compound & space group & theory & result \\
\hline
Al$_{3}$Ni$_{2}$La$_{5}$ & Cmcm, no. 63 & DFT (r2SCAN) & mean Bader basin volume (La) 27.2 Å³; mean Bader basin volume (Ni) 22.9 Å³; mean Bader basin volume (Al) 24.9 Å³ \\
CdYb & Pm-3m, no. 221 & DFT (r2SCAN) & mean Bader basin volume (Yb) 19.3 Å³; mean Bader basin volume (Cd) 33.2 Å³ \\
NaPuBr4 & C2/m & r2SCAN+rVV10 & mean Bader basin volume (Na) 9.7 Å³; mean Bader basin volume (Pu) 21.4 Å³; mean Bader basin volume (Br) 40.8 Å³ \\
Rb4HCl2F & P2/m & r2SCAN+rVV10 & mean Bader basin volume (Rb) 28.8 Å³; mean Bader basin volume (H) 20.6 Å³; mean Bader basin volume (Cl) 37.8 Å³; mean Bader basin volume (F) 20.3 Å³ \\
Ga$_{4}$ZnAu$_{3}$Ba$_{2}$ & P-4m2, no. 115 & DFT (r2SCAN) & mean Bader basin volume (Ba) 25.6 Å³; mean Bader basin volume (Au) 27.5 Å³; mean Bader basin volume (Zn) 19.0 Å³; mean Bader basin volume (Ga) 18.4 Å³ \\
C$_{5}$H$_{9}$Cl$_{5}$MoNO$_{2}$ & P2$_{1}$, no. 4 & r2SCAN+rVV10 & mean Bader basin volume (N) 10.4 Å³; mean Bader basin volume (H) 5.3 Å³; mean Bader basin volume (Mo) 11.9 Å³; mean Bader basin volume (C) 7.7 Å³; mean Bader basin volume (O) 17.4 Å³; mean Bader basin volume (Cl) 30.2 Å³ \\
C$_{7}$H$_{2}$BrCl$_{2}$N & P2$_{1}$/c, no. 14 & r2SCAN+rVV10 & mean Bader basin volume (C) 9.7 Å³; mean Bader basin volume (H) 6.1 Å³; mean Bader basin volume (N) 22.3 Å³; mean Bader basin volume (Br) 36.6 Å³; mean Bader basin volume (Cl) 28.4 Å³ \\
Ag4F3 & Amm2 & DFT (r2SCAN) & mean Bader basin volume (Ag) 16.6 Å³; mean Bader basin volume (F) 11.8 Å³ \\
PdY$_{4}$S$_{3}$ & Cmmm, no. 65 & DFT (r2SCAN) & mean Bader basin volume (Y) 15.4 Å³; mean Bader basin volume (Pd) 31.6 Å³; mean Bader basin volume (S) 27.5 Å³ \\
C$_{4}$H$_{8}$Cl$_{3}$GaO & P2$_{1}$/m, no. 11 & r2SCAN+rVV10 & mean Bader basin volume (Ga) 10.4 Å³; mean Bader basin volume (H) 6.5 Å³; mean Bader basin volume (C) 8.6 Å³; mean Bader basin volume (O) 10.9 Å³; mean Bader basin volume (Cl) 33.8 Å³ \\
Au$_{4}$Mg$_{2}$Sr$_{3}$ & C2/m, no. 12 & DFT (r2SCAN) & mean Bader basin volume (Sr) 20.3 Å³; mean Bader basin volume (Mg) 8.9 Å³; mean Bader basin volume (Au) 39.6 Å³ \\
Pd6Cu2Ga & Fmmm & DFT (r2SCAN) & mean Bader basin volume (Pd) 15.6 Å³; mean Bader basin volume (Cu) 10.7 Å³; mean Bader basin volume (Ga) 10.9 Å³ \\
Ga$_{4}$La$_{3}$Ge & I4/mcm, no. 140 & DFT (r2SCAN) & mean Bader basin volume (La) 23.9 Å³; mean Bader basin volume (Ga) 24.3 Å³; mean Bader basin volume (Ge) 30.0 Å³ \\
BiK$_{3}$Cl$_{6}$ & P2$_{1}$/c, no. 14 & r2SCAN+rVV10 & mean Bader basin volume (K) 21.5 Å³; mean Bader basin volume (Bi) 20.1 Å³; mean Bader basin volume (Cl) 36.7 Å³ \\
PuLi$_{2}$N$_{2}$ & P-3m1, no. 164 & DFT (r2SCAN) & mean Bader basin volume (Li) 3.2 Å³; mean Bader basin volume (Pu) 16.8 Å³; mean Bader basin volume (N) 17.4 Å³ \\
Fe$_{4}$LuGe$_{2}$ & Pnnm, no. 58 & DFT (r2SCAN) & mean Bader basin volume (Lu) 14.4 Å³; mean Bader basin volume (Fe) 12.8 Å³; mean Bader basin volume (Ge) 18.3 Å³ \\
IrNiBaO$_{6}$ & P312, no. 149 & r2SCAN+U & mean Bader basin volume (Ba) 25.8 Å³; mean Bader basin volume (Ni) 6.7 Å³; mean Bader basin volume (Ir) 10.9 Å³; mean Bader basin volume (O) 14.0 Å³ \\
MgHfMoO6 & P42nm & DFT (r2SCAN) & mean Bader basin volume (Mg) 4.7 Å³; mean Bader basin volume (Hf) 10.0 Å³; mean Bader basin volume (Mo) 8.3 Å³; mean Bader basin volume (O) 13.4 Å³ \\
C18H15Cl3O2 & P-1 & r2SCAN+rVV10 & mean Bader basin volume (C) 10.5 Å³; mean Bader basin volume (H) 5.9 Å³; mean Bader basin volume (O) 14.3 Å³; mean Bader basin volume (Cl) 32.8 Å³ \\
SnPd$_{2}$Ti$_{2}$ & Cmcm, no. 63 & DFT (r2SCAN) & mean Bader basin volume (Ti) 11.4 Å³; mean Bader basin volume (Pd) 19.9 Å³; mean Bader basin volume (Sn) 20.7 Å³ \\
Sn4As6P & Cc & r2SCAN+rVV10 & mean Bader basin volume (Sn) 25.3 Å³; mean Bader basin volume (As) 28.1 Å³; mean Bader basin volume (P) 18.7 Å³ \\
VLiCs$_{2}$S$_{4}$ & Fddd, no. 70 & r2SCAN+rVV10 & mean Bader basin volume (Cs) 38.5 Å³; mean Bader basin volume (Li) 3.5 Å³; mean Bader basin volume (V) 9.6 Å³; mean Bader basin volume (S) 37.2 Å³ \\
V$_{6}$ScGe$_{6}$ & P6/mmm, no. 191 & DFT (r2SCAN) & mean Bader basin volume (Sc) 11.1 Å³; mean Bader basin volume (V) 11.1 Å³; mean Bader basin volume (Ge) 19.5 Å³ \\
Fe$_{2}$La$_{2}$Si$_{2}$C & C2/m, no. 12 & DFT (r2SCAN) & mean Bader basin volume (La) 21.6 Å³; mean Bader basin volume (Fe) 13.9 Å³; mean Bader basin volume (Si) 21.8 Å³; mean Bader basin volume (C) 13.6 Å³ \\